Simulation summary

Formula, Space group, System, Theory, Remark, Mo 3d core-level binding energy shift from the defect-free crystal [eV]
2H-MoS2, P63/mmc, "Cl on S's site next to interstitial H, 2H polytype, at the measured lattice, charge 0, atom: Mo with 1 H at 1.62 Å and 5 S at 2.38 to 2.39 Å, 1.6 Å from the defect", HSE06 ΔSCF on r²SCAN geometries, "such values missed their lab check, which had only other elements", -0.64